{"compound": "Tm7S9", "space_group": "R-3", "method": "r²SCAN, from the Fermi surface", "mean plasma frequency [eV]": 3.53}
{"compound": "Be5PoTe4", "space_group": "I-4m2", "method": "r²SCAN+rVV10", "formation energy [eV/atom]": -0.39}
{"compound": "cubic barium metastannate", "space_group": "Pm-3m", "system": "(211) face", "method": "r²SCAN", "surface energy [J/m2]": 1.40}
{"compound": "diniobium trioxide", "space_group": "C2/c", "method": "r²SCAN", "volume [Å³/atom]": 11.3}